DFT results

Sm(OH)₂F in Pm, monoclinic by vdW-DF-cx => volume per atom 10.1 Å³ per atom